InSiTe3 (space group C2/m) | r2SCAN meta-GGA | calculated energy gap: 0.78 eV
C4H12F4O2S2Sn2 (space group P-1) | CHGNet 0.3.0+D3(BJ) (machine-learned potential) (remark: without LO-TO splitting) | ω_max(Γ): 2936 cm⁻¹
CoAg3C6N6 (space group P-31m) | revTPSS | me*: 1.33 m_0
Mn3FePt4 (space group P4/mmm) | HSE06 hybrid DFT (remark: not the ground state) | N(E) within ~0.2 eV of EF: 0.247 states/eV per atom | degree of spin polarisation around EF: -27.46 % | largest atomic spin magnetic moment: 4.285 Bohr magnetons
V6RhPd (space group Pm-3) | MACE-MPA-0 (machine-learned potential) | B0: 180 GPa
WC-type molybdenum monocarbide | DFT (PBEsol) | θD^el: 817.2 K; vs lab value: MoC (phase not stated): Debye temperature = 620 K
BaAs2O4 (space group R-3m) | r2SCAN+D4 | formation enthalpy: -1.61 eV atom⁻¹
CaSnN2 (space group P4/nmm) | DFT (PBEsol) (remark: doubtful) | hole effective mass (harmonic mean over directions): 0.648 m_0
EuCa2Sn4 (space group Immm) | r2SCAN meta-GGA | N(E) within ~0.2 eV of EF: 0.466 states/eV per atom | degree of spin polarisation around EF: 18.49 % | Hill shear modulus: 16.43 GPa | VRH Young's modulus: 43.18 GPa | largest atomic spin magnetic moment: 6.987 Bohr magnetons | ν_VRH: 0.314
MgLa2GeO6 (space group R-3), -1% biaxial strain in the (0001) plane | TASK | calculated minimum vertical band gap: 5.957 eV
Co2Sb3 (space group R-3c) | OFR2 | N(E) within ~0.2 eV of EF: 0.808 states/eV per atom
ordered FeS0.25Te0.75 (space group P4mm), +4.5% biaxial strain in the (001) plane, other dimensions held | PBEsol+DMFT | maximum dynamically screened moment of a d shell in the paramagnetic state: 1.935 Bohr magnetons | largest instantaneous d-shell magnetic moment: 2.428 Bohr magnetons | quasiparticle mass renormalisation: 4.039
C6H16O4P2 (space group P-1), at 8 GPa | HSE06+D3 | calculated energy gap: 4.28 eV
rhombohedral bismuth iron oxide, +3.6% shear strain between [0001] and [11-20] | LC-ωPBE | magnetic moment per atom: 0.00 μ_B/atom; vs lab value: BiFeO3 (perovskite): saturation moment per atom = 0.01 μB (in a saturating field, 5 K, weak ferromagnetism of canted antiferromagnet, epitaxial film, SQUID magnetometry)
ZrC12 (space group Fm-3m) | HISS | average volume per atom: 6.7 Å³/atom
ordered PbMo0.5W0.5O4 (space group I-4), on the lattice of Ba2MoWO8 | TPSS | me*: 1.07 m_0